First-principles data

r2SCAN+rVV10 run on UHCl2 [P63/mmc] finished: electron mass (in the ab plane) = 2.5 m_e, electron mass (along c) = 5.4 m_e
r2SCAN+rVV10 run on Ag3 Al1 Se3 [P21/c, monoclinic] finished: electrons per atom (filled shells, Ag 4d) = 9.8, band centre from the valence band top (filled shells, Ag 4d) = -3.83 eV, electrons per atom (filled shells, Al 3p) = 1.7, electrons per atom (filled shells, Se 4p) = 4.7, band centre from the valence band top (filled shells, Se 4p) = -2.95 eV
DFT-r2SCAN run on Au1 Fe1 Nb2 [P4/mmm, tetragonal] finished: colour CIELAB (L*) = 81, colour CIELAB (a*) = 0.00, colour CIELAB (b*) = 4, colour CIELAB (C*) = 4
DFT-r2SCAN run on As3 Au1 Pd4 Sr2 [P-4m2, tetragonal] finished: reflectance (450 nm) = 40 %, reflectance (550 nm) = 49 %, reflectance (633 nm) = 51 %, reflectance (650 nm) = 51 %
DFT-r2SCAN run on Nb6 Sn6 Y1 [P6/mmm, hexagonal] finished: resistivity times mean free path along worst axis = 66.0 ×10⁻¹⁶ Ω m²
DFT-r2SCAN run on Br2 Cd1 O2 Sr2 [C2/m, monoclinic] finished: hole mass (along [10−1]) = 1.3 m_e, hole mass (along b) = 5.6 m_e, hole mass (at 22° from the normal to the ab plane) = 7.7 m_e
DFT-r2SCAN run on Au2 Pt1 [P-3m1, trigonal] finished: mean interband ε2 from 800 to 2500 nm = 30
r2SCAN+U run on Cr3 O8 Rb1 [C2/m, monoclinic] finished: field gradient Vzz (Rb) = -4.66 ×10²¹ V/m², field gradient's asymmetry (Rb) = 0.16, quadrupole coupling size (Rb) = 15.0 MHz, highest NQR line (Rb) = 7.55 MHz
DFT-r2SCAN run on La2Ni9Ga [Cmmm] finished: plasma frequency = 3.08 eV, rms Fermi velocity = 2.73 ×10⁵ m/s, resistivity times mean free path = 15.7 ×10⁻¹⁶ Ω m², lowest plasma frequency = 2.98 eV, highest plasma frequency = 3.26 eV, resistivity times mean free path along best axis = 14.8 ×10⁻¹⁶ Ω m²
DFT-r2SCAN run on Ho1 O6 Os1 Sr2 [C2/m, monoclinic] finished: nearest neighbours (Os–O) = 1.96 Å, nearest neighbours (Ho–O) = 2.20 Å, nearest neighbours (Sr–O) = 2.53 Å
r2SCAN+rVV10 shifted to the HSE06 gap run on C48H20Cl4 [P-1, triclinic] finished: refractive index at long wavelengths = 2.20, electronic permittivity = 4.83, refractive index at 589 nm = 2.54, birefringence at long wavelengths = 0.746, birefringence at 589 nm = 1.151, Abbe number = 2.4
DFT-r2SCAN run on CaPd12Sn3 [P4/mmm] finished: states at Fermi level with spin-orbit coupling = 0.41 per eV per atom
DFT-r2SCAN run on Ag1 Ga1 Pd1 Zn1 [F-43m, cubic] finished: bulk modulus = 132 GPa
DFT-r2SCAN run on Ni4 Sm1 Sn2 [I4/mcm, tetragonal] finished: elastic constant (C11) = 195 GPa, elastic constant (C12) = 99.8 GPa, elastic constant (C13) = 106 GPa, elastic constant (C33) = 211 GPa, elastic constant (C44) = 58.9 GPa, elastic constant (C66) = 7.6 GPa
DFT-r2SCAN run on TiGaAl [I41/amd] finished: absorption of a small sphere in water (400 to 700 nm) = 15 μm²/μm³, absorption of a small sphere in water (700 to 1350 nm) = 5.0 μm²/μm³
r2SCAN+U run on Ca1 O5 V2 [Pmmn, orthorhombic] finished: Curie Weiss temperature = -36 K